Computed values

Within Boltzmann transport in two models of scattering (r²SCAN's bands fitted to HSE06's, with spin-orbit coupling), orthorhombic BaAg2GeTe4 (I222, orthorhombic) is found to have a two-signed Seebeck coefficient at 300 K of 0.0 μV K⁻¹. Within Boltzmann transport in two models of scattering (r²SCAN's bands fitted to HSE06's, with spin-orbit coupling), tetragonal SrSnSb2 (I-42d, tetragonal) (temperature: 300, bands: hse06, doping: 20) is found to have a two-signed Seebeck coefficient at 300 K of 0.0 μV K⁻¹.